Calculated properties

According to r2SCAN+rVV10, germanium-doped ZrO2, antipolar orthorhombic phase (Pbca), dopant concentration 12.5% of cation sites (σ = 0, single SQS configuration, Zr28Ge4O64) has an effective coordination number of Ge of 5.2, a mean bond length of Ge of 1.895 Å, an effective coordination number of Zr of 6.7, a mean bond length of Zr of 2.142 Å, an effective coordination number of O of 3.2 and a mean bond length of O of 2.098 Å.
According to DFT-PBEsol, Lu-doped wurtzite Ga0.75Sc0.25N with Lu on 16.7% of cation sites (σ = 0, single SQS configuration, Ga28Sc12Lu8N48) (remark: the same calculation in r2SCAN+rVV10 missed its lab check) has an optical permittivity perpendicular to c of 6.36 and an optical permittivity along c of 6.60.
At the ωB97M-V//ωB97X-D3(BJ) level, gaseous SiFClI2 (name: chlorofluorodiiodosilane) shows a I 5p share of the extra electron's orbital in the relaxed anion of 47 %, a Si 3s share of the extra electron's orbital in the relaxed anion of 27 %, a Si 3p share of the extra electron's orbital in the relaxed anion of 14 %, a Cl 3p share of the extra electron's orbital in the relaxed anion of 4 % and a root-mean-square radius of the extra electron's orbital in the relaxed anion of 2.6 Å.
According to harmonic transition-state theory on optB88-vdW//rev-vdW-DF2, the decomposition of surface-bound CH3OH to surface-bound CH2OH and H on Rh(111) with 6.0 coadsorbed Cl atoms per nm² (in-plane cell area 1.01 nm²) (remark: the same calculation in rev-vdW-DF2 missed its lab check on clean surfaces' barriers; any barrier to entering the layer is left out) has a log10 of the reaction probability per collision from the gas (300 °C, if the layer doesn't block it) of -4.2.
At the DFT-r2SCAN level, an O atom (bonded to 2 Ga and 1 Zn; 2.83 Å from the defect) at an O vacancy holding two H (charge 0; as two H on metals; the missing O was bonded to 3 In and 1 Ga; nearest metals Ga at 1.9 Å, In at 2.3 Å, In at 2.3 Å, In at 2.4 Å and In at 3.5 Å) in a-In–Ga–Zn–O with cation ratio In:Ga:Zn = 5:1:3 (remark: not checked against measurements; a learned potential made the glass; with the core hole its sign may differ) shows an initial-state O 1s binding-energy shift (relative to its element's mean in the defect-free film) of -0.11 eV and an initial-state O 1s binding-energy shift (relative to the same atom without the defect) of 0.01 eV.
According to PW6B95-D3(BJ)//ωB97X-D3(BJ), the product complex of the gas-phase reaction WF6 + HOSiH2OSiH2OH → W(OSiH2OSiH2OH)F5 + HF (singlet; path: proton relay through the neighboring OH; second reactant: a molecular model of a pair of neighbouring silanols; surface modeled: silica) (remark: not checked against measurements) has an enthalpy at 298 K relative to the separated reactants of -57.9 kJ/mol.
At the ωB97X-D3(BJ) level, the pre-reaction complex of the gas-phase oxidative addition Pt(CH3)2 + CH3OH → PtH(CH3O)(CH3)2 (singlet state) shows an entropy at 298 K and 1 bar relative to the separated reactants of -148.2 J/(mol K) and a total Hirshfeld charge on the first reactant's atoms of -0.16 e.
At the DFT (LDA) level, t-Hf0.5Zr0.5O2:Gd (P42/nmc) with 6.25% Gd on the cation sublattice and 1.56% charge-compensating V_O on the O sublattice (+2% biaxial strain relative to the polar phase's (111) plane, lowest-energy orientation for this phase, one Hf15Zr15Gd2O63 SQS cell) (remark: not checked against measurements; the tetragonal cell is distorted, and is tetragonal only on average) shows a shortest edge of the pseudocubic cell of 5.077 Å, a middle edge of the pseudocubic cell of 5.093 Å and a longest edge of the pseudocubic cell of 5.161 Å.
According to r2SCAN+rVV10//rev-vdW-DF2, CH3NCH adsorbate on Al3Ta(110), Al-terminated (remark: the same calculation in rev-vdW-DF2 missed its lab check) has a formation energy (against CH4(g), NH3(g) and H2(g)) of 2.42 eV.
At the ωB97X-D3(BJ) level, an intermediate of the gas-phase ligand exchange TiF4 + Al(N(CH3)2)3 → Ti(N(CH3)2)F3 + Al(N(CH3)2)2F (singlet, with both the reactant and the product bonds) shows an entropy at 298 K and 1 bar relative to the separated reactants of -182.5 J/(mol K), a Ti-N distance (additional bond between the two reactants) of 2.25 Å, a Ti-N Mayer bond order (additional bond between the two reactants) of 0.48 and a total Hirshfeld charge on the first reactant's atoms of -0.27 e.
According to DLPNO-CCSD(T)/CBS//B3LYP-D4 plus ωB97M-V/SMD solvation, the aqueous reaction HOOCCOOH + In(OH)2(OGa(OH)2(H2O))(H2O) → Ga(OH)2(OC(O)(C(O)(OH)))(H2O) + In(OH)3(H2O) (un-ionized molecules at 1 M in pure water, without explicit solvation) (remark: checked against only a few measurements) has a Gibbs energy of reaction at 25 °C of 9.2 kJ/mol.
According to ωB97M-V//ωB97X-D3(BJ), gaseous Al(SMe) (name: (methanethiolato)aluminium) (remark: not checked against measurements) has an adiabatic ionization energy of 8.24 eV.